Computed values

Formula, Symmetry, System, Method, Remark, Formation enthalpy [eV]
Al₂NP, R3m, "neutral missing nitrogen atom (v_{N}), 28-site supercell, all Δμ = 0 relative to the elemental phases", DFT-PBE, -, 3.24
GeSi₂N₄, Cc, "neutral hydrogen in an interstitial position (Hᵢ), 28-site supercell, all Δμ = 0 relative to the elemental phases", SCAN, doubtful: it includes the strain energy of another functional's geometry, 2.97
TiTaSi₂, P6̄m2, "neutral tantalum-on-titanium antisite (Ta_{Ti}), 36-site supercell, all Δμ = 0 relative to the elemental phases", optB88-vdW, doubtful: it includes the strain energy of another functional's geometry, 0.43
rutile MgF2, P42/mnm, "neutral F vacancy, 24-atom cell, F-rich", SevenNet-0 (machine-learned potential), -, 5.14
YSc₂N₃, P2/m, "neutral missing yttrium atom (v_{Y}), 24-site supercell, all Δμ = 0 relative to the elemental phases", MACE-MPA-0 (machine-learned potential), -, 7.96
BaSrTi₂O₆ (BST50), P4/mmm, "neutral missing titanium atom (v_{Ti}), 30-site supercell, all Δμ = 0 relative to the elemental phases", DFT-PBE, -, 14.18
Ga₆SbBi₅, Pmm2, "neutral missing gallium atom (v_{Ga}) (site 4 of 4), 24-site supercell, all Δμ = 0 relative to the elemental phases", DFT-PBEsol, -, 1.04
Fe₂PtNi, Cmmm, "neutral missing platinum atom (v_{Pt}), 32-site supercell, all Δμ = 0 relative to the elemental phases", r2SCAN+rVV10, doubtful: it includes the strain energy of another functional's geometry, 2.75
SnSi₁₁, R3, "neutral hydrogen in an interstitial position (Hᵢ), supercell size: 24 atoms, chemical potential limit: Si-rich", DFT-PBE, doubtful: it includes the strain energy of another functional's geometry, 1.39
Zn₅SSe₃Te, Imm2, "neutral missing selenium atom (v_{Se}) (site 2 of 3), 30-site supercell, all Δμ = 0 relative to the elemental phases", DFT-PBEsol, doubtful: it includes the strain energy of another functional's geometry, 3.71
Ge₂Si, P1̄, "neutral missing germanium atom (v_{Ge}) (site 2 of 4), supercell size: 24 atoms, chemical potential limit: Ge-rich", rSCAN, doubtful: it includes the strain energy of another functional's geometry, 2.79
ScGe₂NbO₈, I4̄, "neutral missing oxygen atom (v_{O}) (site 1 of 2), 24-site supercell, all Δμ = 0 relative to the elemental phases", DFT-PBE, doubtful: it includes the strain energy of another functional's geometry, 3.45